Computed values

Q: What does r2SCAN meta-GGA give for B7P4Sb3 [R3m]?
A: The E_form is 0.02 eV atom⁻¹.

Q: What does SevenNet-0+D3(BJ) (machine-learned potential) give for NbO2F [Cc]?
A: The E_form is -2.68 eV atom⁻¹.

Q: What does DFT (PBEsol) give for GeSiC [Imm2]?
A: The E_form is 0.40 eV atom⁻¹.

Task: estimate the DFT-LDA result for BaZn2 [P6/mmm].
Answer: E_form -0.08 eV atom⁻¹

Task: estimate the HSE06 hybrid DFT result for Ag5AuIn2 [I4/mmm] (remark: doubtful: it includes the strain energy of another functional's geometry).
Answer: E_form -0.09 eV atom⁻¹

Task: estimate the DFT (PBEsol) result for Sn5Si2C [P3m1].
Answer: E_form 0.41 eV atom⁻¹

Task: estimate the DFT-LDA result for BaPt4Zn [F-43m].
Answer: E_form -0.35 eV atom⁻¹

Q: What does DFT (PBEsol) give for TaSi5C6 [P3m1]?
A: The E_form is -0.11 eV atom⁻¹.